We ran HSE06 on r2SCAN geometries on an In atom (neighbours O at 2.08, 2.12, 2.12, 2.15 and 2.53 Å; nearest metal Ga at 3.07 Å; 4.18 Å from the defect) at an O vacancy (charge +1; the missing O was bonded to 1 In, 1 Ga and 2 Zn; nearest metals Zn at 1.9 Å, Zn at 1.9 Å, In at 2.2 Å, Ga at 2.9 Å and Ga at 3.6 Å) in a-InGaZnO (In:Ga:Zn = 1:1:2) (remark: a learned potential made the glass; it may ionize in a larger cell; this form is never the stable one in HSE06) and found that its local s spin magnetization inside the PAW sphere is 0.003 electrons, its np↑ − np↓ within the atomic PAW sphere is 0.001 electrons and its local d spin magnetization in the PAW sphere is 0.000 electrons.
When an O atom (bonded to 3 Co of the surface) of reacted N2O (split into N2 (on Co) and O (on Co)) on bare Co(0001) (coverage 1.19 per nm²) is calculated with r2SCAN on r2SCAN+rVV10 geometries (remark: other products may be lower), the Bader charge on O in the ground state is -0.97 e, the q_Bader(O) with the core hole (hole charge included) is -0.71 e, the m_spin at the O site (ground state) is 0.20 Bohr magnetons, the O atomic spin moment (core-hole state) is 0.10 Bohr magnetons and the change in adsorbate Bader electron population from the ground state to the core-hole state (overestimates electron transfer) is 0.76.
We ran ωB97X-D3(BJ) on the NbF5 + SiCl3 → NbF4 + SiCl3F TS (abstraction, gas phase) (reaction path with 2S+1 = 2) and found that its length of the Nb-F bond being cleaved is 1.96 angstrom, its breaking-bond Nb-F MBO is 0.68, its interatomic distance R(Si-F) of the incipient bond is 2.41 angstrom and its MBO of the forming Si–F bond is 0.17.
We ran PBE0-D3(BJ)//ωB97X-D3(BJ) on the gas-phase ion-pair formation e⁻ + InBr3(py) → InBr3⁻ + pyridine⁺ + e⁻ (py: pyridine) (remark: not checked against measurements) and found that its 0 K thermochemical limit for the reaction is 7.81 eV.
We ran dielectric-dependent range-separated hybrid r2SCAN on substitutional defect F_S in an unsupported 1T-SnS2 sheet one monolayer thick and found that its equilibrium charge state at midgap is 1 e, its highest stable charge state is 1 e and its lowest thermodynamically stable charge state is -1 e.
When Pt solute substituting for Cu at the 60° dislocation with Burgers vector 1/2⟨110⟩ in Cu (No. 225) (b = 1/2⟨110⟩, ξ ∥ ⟨110⟩, (111) glide plane, defect repeated periodically every 7.6 Å along the line) is calculated with DFT-PBEsol, the Pt nearest-neighbour distance in bulk is 2.55 angstrom and the net charge on the platinum atom from Löwdin population analysis, in the bulk is -0.26 e.
We ran harmonic transition-state theory on RPBE//rev-vdW-DF2 on the elementary step SiCl2F* + * → SiCl2* + F* on TaSi2(10-12) with Si termination (remark: the saddle has no imaginary mode on a rigid slab) and found that its decadic logarithm of the forward rate coefficient in s⁻¹ at 200 °C is 10.0, its decadic logarithm of the forward rate coefficient in s⁻¹ at 300 °C is 10.5 and its decadic logarithm of the forward rate coefficient in s⁻¹ at 400 °C is 10.8.
We ran DD-r2SCAN on N_O in monoclinic HfO2 (at the O site with 4 Hf neighbors (average distance 2.20 Å), spin moment 1 μB in the 0 charge state and 0 μB in the -1 charge state, with the 0 charge state in a metastable structure) (remark: one charge is never the lowest (negative U); the host also self-traps holes; such barriers missed their lab check, and real ones can be far lower) and found that its classical hole-capture energy barrier from the crossing of the configuration-coordinate curves, initial charge -1 is 0.19 eV and its Marcus barrier for valence-band hole capture by the -1 charge state is 0.10 eV.
We ran ωB97X-D3(BJ) on the transition state for the gas-phase ligand-exchange reaction SiH2I2 + Al(CH3)3 → SiHI2CH3 + AlH(CH3)2 (on the singlet potential energy surface) and found that its interatomic distance R(Al-H) of the incipient bond is 1.73 angstrom and its MBO of the forming Al–H bond is 0.35.
We ran RPBE on r2SCAN+rVV10 geometries on one Ir atom on free-standing monolayer 1H-MoS2 with a 21.8° tilt boundary of pentagons and heptagons, with Mo-Mo bonds (remark: not checked against measurements; assumes that the spin changes freely; leaving the opening costs more) and found that its energy barrier for passing through the monolayer from the landing site is 1.10 eV and its permeation barrier across the sheet, referenced to the lowest-energy site is 1.16 eV.
When decomposition of adsorbed CCHCHC to adsorbed CHCHC and adsorbed atomic carbon on the Ru(0001) surface is calculated with harmonic transition-state theory on optB88-vdW//rev-vdW-DF2 (remark: the same calculation in rev-vdW-DF2 missed its lab check on barriers), the decadic logarithm of the forward rate coefficient in s⁻¹ at 200 °C is -0.7, the decadic logarithm of the forward rate coefficient in s⁻¹ at 300 °C is 1.7, the decadic logarithm of the forward rate coefficient in s⁻¹ at 400 °C is 3.4 and the log10 of the reverse rate coefficient in s⁻¹ per surface site at 300 °C, for unit coverages of the reacting species is 3.8.
We ran r2SCAN+rVV10 on atomic O on the unpassivated (001) facet of m-WO3 (adsorbate loading of 0.92 per nm²) and found that its deformation energy of the surface is 1.61 eV, its adsorbate-surface interaction energy relative to the deformed fragments is -3.49 eV, its nonlocal dispersion contribution to the adsorption energy is -0.12 eV, its ΔZPE of adsorption is 0.09 eV and its maximum harmonic frequency of the adsorbate is 978 cm-1.
We ran DFT-r2SCAN on oxygen interstitial defect in amorphous In-Ga-Zn oxide of metal composition In:Ga:Zn = 10:1:1 (Fermi level at the CBM, chemical potential set by ½O2, site forming a peroxide-type O–O dimer in the 0 charge state, one atom with bond lengths of 2.10 Å to Zn and 2.28 Å to In, the other 2.18, 2.19 and 2.37 Å to In) (remark: a learned potential made the glass; not checked against measurements, and a related check on crystals missed; a single hole may be bound too weakly; one site in one model; includes a lasting rearrangement of the glass) and found that its E^f (q = -1) is 0.80 eV.
When HfBr4 adsorbed on OH-terminated amorphous SiO2 (4.1 OH nm⁻²) (non-dissociative adsorption, θ = 0.69 nm⁻²) is calculated with HSE06-D3//r2SCAN+rVV10 (remark: the same calculation in r2SCAN+rVV10 missed its lab check; distant slab atoms move, so it may depend on the cell's size; one small patch, and a learned potential made the glass; the surface is metastable, as it has a lower form), the E_ads (negative for stable adsorption) is -1.40 eV.
When the gas-phase dissociative electron attachment e⁻ + hfac → CF3C(O)CHCO⁻ + CF3 (parent molecule: the neutral radical of the hexafluoroacetylacetonato ligand) is calculated with PBE0-D3(BJ)//ωB97X-D3(BJ) (remark: not checked against measurements), the 0 K thermochemical limit for the reaction is -0.38 eV.
We ran HSE06 (partly with r2SCAN force constants) + T-matrix and Boltzmann transport on Sn on Ga's site in ZnInGaO4 (R3m) (ordered model, charge +1, no free-carrier scattering, 1e20 defects/cm³, 300 K, relaxation-time approximation) (remark: the same calculation in r2SCAN missed its lab check on dopants that give free carriers; the defect's scattering is probably a little low; the real, disordered material conducts heat much less well) and found that its frequency below which phonons carry 50% of the heat is 1.7 THz and its phonon mean free path at 50% cumulative thermal conductivity is 180 nm.
When an O atom (bonded to 1 In and 2 Ga; 2.96 Å from the defect) at interstitial H (charge -1; as H on metal; nearest metals In at 1.8 Å, Zn at 2.0 Å, In at 2.8 Å, Ga at 2.9 Å and Zn at 3.2 Å) in a-InGaZnO (In:Ga:Zn = 1:3:2) is calculated with LAK on r2SCAN geometries (remark: such values missed their lab check; a learned potential made the glass; usually not the lowest form at this charge), the ¹⁷O C_Q is 4.75 MHz.
We ran DFT-r2SCAN on an O atom (bonded to 3 In and 1 Ga; 3.73 Å from the defect) at interstitial H (charge -1; as a hydroxyl; nearest metals Zn at 2.4 Å, Zn at 2.5 Å, In at 2.8 Å, In at 2.9 Å and In at 2.9 Å) in a-InGaZnO (In:Ga:Zn = 2:2:1) (remark: not checked against measurements; a learned potential made the glass; metals trap two of the electrons, and in HSE06 such forms are almost never as stable as charge +1; includes a lasting rearrangement of the glass; without the cell's charged background, about 0.2 eV higher per unit of positive charge; with the core hole its sign may differ) and found that its O 1s binding energy shift in the initial-state approximation, relative to the O mean in the pristine film is 0.23 eV and its ΔEB(O 1s, initial state) with respect to the same site in the defect-free cell is 0.00 eV.
We ran ωB97X-D3(BJ) on the reactant complex for gas-phase abstraction from Zn(C2H5)2 by atomic chlorine to give Zn(C2H4)(C2H5) and HCl (spin multiplicity 2) and found that its C-H bond length (bond that breaks during the reaction) is 1.10 angstrom, its Mayer bond order of the C–H bond broken in the reaction is 0.96, its chlorine–hydrogen distance for the bond that the reaction forms is 3.18 angstrom and its Cl-H MBO (bond formed on reaction) is 0.00.
We ran PBE0-D3(BJ)//ωB97X-D3(BJ) on the gas-phase dissociative ionization e⁻ + RhOCl2 → RhOCl + Cl⁺ + 2 e⁻ (remark: not checked against measurements) and found that its 0 K thermochemical limit for the reaction is 15.84 eV.
We ran HSE06 (relaxed in HSE06) on oxygen vacancy (V_O) in amorphous indium gallium zinc oxide with In:Ga:Zn = 1:4:1 (averaged across samples) (remark: a learned potential made the glass; not checked against measurements; the RPA puts such levels lower in energy) and found that its depth of the thermodynamic transition level ε(+2/0) below the CBM, using the most stable site for each charge is 0.14 eV.
When Zn substituting for Mo at the (112)[1-10] symmetric tilt grain boundary in C11b MoSi2 (4.89 solute atoms per nm²) is calculated with LAK + Landauer transport (remark: the same calculation in r2SCAN missed its lab check on pure metals' clean boundaries; the solute changed the boundary's structure; the functionals differ widely on the added resistance; may not be converged; sensitive to the cell, as the crystal has few channels), the additional specific resistance due to the solute is -1.7 fΩ m², the AR is 14.7 fΩ m², the mean reflection coefficient for electrons is 63.1 % and the G/A (Landauer) is 0.04301 ×10¹⁵ S/m².
We ran B2GP-PLYP-D3(BJ)//ωB97X-D3(BJ) on the gas-phase DEA pathway from TiCl3(NC4H8) to the fragment anion NC4H8⁻ and its neutral counterpart TiCl3 (ligand: pyrrolidino) (remark: not checked against measurements) and found that its 0 K thermochemical limit for the reaction is 2.90 eV.
When Mn in place of Al at the 180° domain wall on (10-10) in wurtzite AlN (the zigzag inversion boundary IDB*, charge -1, one defect per 93 Å² of wall, wall moving held flat) is calculated with LDA on r2SCAN+rVV10 geometries (remark: not checked against measurements), the clean-wall barrier for an equal wall area is 2.976 eV.